First-principles data

monoclinic ScInGa2O6 (Cm), v_O (q = 0) defect (next to 1 Ga), 30-atom simulation cell
functional: GAM
calculated widest gap near the Fermi level: 1.209 eV
calculated gap between filled and empty levels: 1.209 eV

hexagonal Ti5Si3 (P6_3/mcm), Nb_Ti defect (15-fold site), Nb doping level: 10%
functional: MVS
density of states within about 0.4 eV of the Fermi level: 0.701 states/eV per atom

orthorhombic Ti5NbAl6 (Immm)
functional: PBEsol
lowest optical phonon at the zone centre (negative if imaginary): 40.93 cm⁻¹

monoclinic Ga5P4Sb (Cm), Sb_P (q = 0) defect (site 4 of 4), vs. pure elements, 30 atoms/cell
functional: r2SCAN
formation energy: 0.81 eV

orthorhombic Yb2AgAuIn4 (Amm2)
functional: r2SCAN
bulk modulus: 66 GPa

Ba6GaBiSb (P-6)
functional: rVV10
remark: doubtful: it includes the strain energy of another functional's geometry
formation energy: -0.65 eV/atom

orthorhombic ScZrGa4 (Imm2)
functional: PBEsol
remark: without LO-TO splitting
highest zone-center phonon frequency: 248 cm-1

tetragonal Pd9AuSn2 (P4/mmm), v_Pd (q = 0) defect (site 4 of 4), vs. pure elements, 24 atoms/cell
functional: HSE06
remark: doubtful: it includes the strain energy of another functional's geometry
formation energy: 1.13 eV